DFT results

- MoAg2 [Immm]: WC (remark: doubtful: it includes the strain energy of another functional's geometry) formation energy 0.6 eV atom⁻¹
- CdFe2O4 [Imma], on the lattice of MgFe2O4: r2SCAN compression modulus 269 GPa
- CsAuZnSe2 [Cmme, no. 67]: PBEsol mean atomic volume 28 Å^3/atom
- B2AsSb [Aem2, no. 39]: PBEsol calculated E_g^dir 0.804 eV
- ordered Ga0.8Al0.2As [I-4, no. 82]: r2SCAN formation energy -0.5 eV atom⁻¹
- Sb2O5 [Pbam, no. 55]: LAK (remark: doubtful: it includes the strain energy of another functional's geometry) formation energy -1.5 eV atom⁻¹; vs expt.: Sb2O5 (C2/c): formation enthalpy -971.9 kJ/mol (298 K)
- Hf2NbCo9 [R-3m]: PET-OMat-S (machine-learned potential) mean atomic volume 13 Å^3/atom
- Li6UO6 [R-3m], +3% uniaxial strain along [1-100], other dimensions held: BEEF-vdW calculated E_gap 2.0 eV
- MgBe3Se4 [P-43m], +3% biaxial strain in the (001) plane: r2SCAN mean atomic volume 20 Å^3/atom
- GeSb2Te4 [R-3m, no. 166], (0001) biaxial strain, ε = +4.5%: r2SCAN N(E) within ~0.2 eV of E_F 0.476 states/eV per atom, average in-plane stress (σ_xx + σ_yy)/2 (tensile > 0) 1.932 GPa
- Pb3CdSe4 [I4/mmm, no. 139], I4/mmm site ordering: PET-OMat-S (machine-learned potential) formation energy -0.5 eV atom⁻¹
- Ta4RhAl [I422]: LDA mean atomic volume 16 Å^3/atom
- YInCu2Te4 [P2/m]: r2SCAN formation energy -0.6 eV atom⁻¹
- Mg7Zn [P-6m2], +1% uniaxial strain along [1-100], other dimensions held: LDA (remark: doubtful) N(E) within ~0.2 eV of E_F 0.297 states/eV per atom
- FeCo2Ni9 [P4/mmm, no. 123], under 2 GPa pressure: HSE06 (remark: doubtful: the cells may be in different spin or electronic states, so their differences needn't come from the stated change) N(E) within ~0.4 eV of E_F 0.276 states/eV per atom, spin polarisation near the Fermi level -20.28 %, max. atomic spin moment m_s 3.439 μB
- Zr3TaSe8 [C2/m, no. 12]: HSE06 (remark: doubtful: it includes the strain energy of another functional's geometry) configurational energy (R-3m ordering taken as zero) 0.204 meV/atom
- CrMoAs2 [Pmc21, no. 26], under 4 GPa pressure: LDA N(E) within ~0.2 eV of E_F 0.851 states/eV per atom
- Nb6C5N [P-31m, no. 162], (0001) biaxial strain, ε = -1%: r2SCAN (0001) out-of-plane strain 0.630 %
- Tl2CrF6 [P-3m1, no. 164]: CHGNet 0.3.0 (machine-learned potential) mean atomic volume 16 Å^3/atom
- Ni3Rh3Al2 [Pmmm, no. 47]: LDA net magnetic moment μ 0.0 μB/atom
- AuCu2GaS4 [I-42m], -2% biaxial strain in the (001) plane: AM05 calculated E_gap 0.0 eV
- Co2VSi2 [I4/mmm, no. 139]: HSE06 (remark: doubtful: a missing or small moment may come from starting with too little spin, or none) formation energy -0.2 eV atom⁻¹
- CH3F2NOS [P-1, no. 2], under 0.5 GPa pressure: HSE06+BSE binding energy of the lowest Q = 0 exciton 2.988 eV, optical gap (lowest bright exciton) 5.463 eV, index of refraction n at a wavelength of 589 nm accounting for electron-hole attraction 1.625
- Pb4MgSe4Te [R3m, no. 160]: PET-OMAD-S (machine-learned potential) (remark: without LO-TO splitting) highest Γ-point phonon frequency 222 cm⁻¹